Computed values

Calculations on skutterudite Sn3Ir2S3 (space group R-3) with HSE06 hybrid DFT yield a calculated band gap Eg of 1.3 eV.

Calculations on tetragonal NaZn2GaTe4 (space group I-42m) with AMSET without the carriers' screening of phonons (r2SCAN's bands fitted to HSE06's, with spin-orbit coupling) yield a hole drift mobility μ computed using AMSET at a carrier density of 10¹⁹ cm⁻³ and 300 K of 24 cm2/V·s.

Calculations on Ba6PtAg (space group P-31c) with r2SCAN meta-GGA yield a volumetric mass density of 4.40 g cm⁻³, a formation energy with respect to competing phases of 14 meV atom⁻¹, a cohesive energy per atom of 2.94 eV atom⁻¹ and a N(EF) of 0.68 per eV per atom.

With r2SCANh, we obtain for orthorhombic BaCdGa4O8 (space group Imm2) a calculated band gap Eg of 3.9 eV.

Calculations on tetragonal Mg2Ni4C (space group I4_1/amd) with r2SCAN meta-GGA yield a G-modulus of 70 GPa and a Young modulus of 181 GPa.

Calculations on tetragonal PdAg3 (space group I4/mmm) with r2SCAN, with independent particles yield a k_film(365 nm) of 2.24 and an optical constant n of the film at a wavelength of 365 nm of 1.55.

With r2SCAN meta-GGA, we obtain for La5Sn4 (space group Cmce) a volumetric mass density of 6.37 g cm⁻³, a formation energy with respect to competing phases of 0 meV atom⁻¹, a cohesive energy per atom of 4.56 eV atom⁻¹ and a N(EF) of 0.37 per eV per atom.

Calculations on monoclinic Sm2Ge2O7 (space group C2/m) (wavelength: 193, thickness: 2000, diameter: 50, bias: 4.5, gap: HSE06, bands: semilocal, shift: -1.5) with AMSET (on r2SCAN's bands) (remark: with an input set by hand) yield an electron mobility in the photodiode of 24.8 cm2/V·s and a hole mobility in the photodiode of 1.2 cm2/V·s.

Calculations on monoclinic HgCd2Se3 (space group Cc) with r2SCAN+rVV10 yield an a-axis lattice thermal conductivity at 300 K (r2SCAN, phonon BTE) of 0.78 W/(m·K), a lattice thermal conductivity along the b axis at 300 K (BTE, r2SCAN) of 0.67 W/(m·K), a c-axis κ_lat at 300 K from first-principles Boltzmann transport (r²SCAN) of 0.80 W/(m·K), a mean free path above which phonons carry half of the heat at 300 K (Boltzmann transport, r²SCAN) of 10.7 nm, an average LTC at 300 K excluding isotope scattering, from r2SCAN Boltzmann transport calculations of 0.75 W/(m·K) and a r2SCAN BTE 4ph share of heat-carrying phonon scattering at T = 300 K of 36.3 %.

Calculations on the monoclinic Ho2Al2Ge3(3 1 1) surface (space group C2/m) with r2SCAN meta-GGA yield a surface formation energy of 0.9 J m⁻².

Calculations on monoclinic Sc7Ga2Te2 (space group C2/m) (wavelength: 633, thickness: 10) with DFT (PBEsol) yield a lowest plasma energy Ep over electric-field directions of 1.03 eV, a principal plasma energy ratio ħω_p,mid/ħω_p,max of 0.69, a R at 633 nm of 45 %, a plasmonic quality factor −ε1/ε2 at 633 nm of 0.00, a lightness in CIE L*a*b* colour space of 71 and a redness (a*) of 2.

Calculations on monoclinic AlNbO4 (temperature: 300, mass of: Nb, mass: 27.0) with Boltzmann equation in r2SCAN, with Nb's mass set to 27 yield an off-diagonal share of the phonon thermal conductivity at 300 K from r2SCAN Boltzmann transport with one atomic species assigned a different mass of 3.08 %, a four-phonon scattering fraction for heat-carrying modes at 300 K from the Boltzmann transport equation with r2SCAN and an altered atomic mass for one element of 4.0 %, a mean free path above which phonons carry half of the heat at 300 K (Boltzmann transport equation, r²SCAN, altered mass for one element) of 71.9 nm, an a-axis lattice thermal conductivity κ_lat at 300 K with mass substitution on one element (r2SCAN, phonon BTE) of 16.51 W/(m·K), a b-direction κph at 300 K from the Peierls–Boltzmann equation at the r²SCAN level, with one element assigned a different atomic mass of 20.41 W/(m·K) and a lattice thermal conductivity along the c axis at 300 K (BTE, r2SCAN, one element's mass modified) of 19.07 W/(m·K).

With Boltzmann equation in r2SCAN, we obtain for tetragonal CuIn2PS2 (space group I-4m2) a proportion of κL due to wave-like phonon tunnelling at 300 K (Boltzmann equation, r2SCAN) of 1.19 %, a lattice thermal conductivity anisotropy κ_max/κ_min at 300 K (r2SCAN) of 1.34, a lowest directional κL at 300 K (r2SCAN) of 6.51 W/(m·K), a mean phonon Γ/ω (r2SCAN, 300 K) of 1.9 % and a mean κ_lat at T = 300 K obtained by solving the phonon Boltzmann equation with r2SCAN force constants of 7.99 W/(m·K).

Calculations on orthorhombic YPtGe2 (space group Immm) with r2SCAN meta-GGA yield a bulk elastic modulus of 123 GPa.

Calculations on BaLaCuS3 (space group Pnma) (temperature: 300, mass of: Cu, mass: 190.0) with Boltzmann equation in the hybrid HSE06, with Cu's mass set to 190 yield an average κL at 300 K (HSE06 BTE, one element's mass modified) of 1.39 W/(m·K), a phonon thermal conductivity κph in the best heat-conducting direction at 300 K from HSE06 Boltzmann transport, with the mass of one atomic species altered of 1.74 W/(m·K), a lattice thermal conductivity along the least conductive direction at 300 K (BTE, HSE06, atomic mass of one element changed) of 1.19 W/(m·K), a κL,max/κL,min at 300 K (HSE06 phonon BTE, mass of one element altered) of 1.46, an average κL without isotope scattering at 300 K (HSE06 BTE, one element's mass modified) of 1.39 W/(m·K) and a mean frequency-normalised phonon broadening at 300 K from HSE06 Boltzmann transport with one element's atomic mass artificially changed of 4.29 %.

Calculations on orthorhombic LaNiGe2 (space group Cmcm) with r2SCAN meta-GGA yield a ρph(300 K) along the best-conducting direction (r2SCAN, SOC-corrected where applicable) of 20.56 μΩ·cm.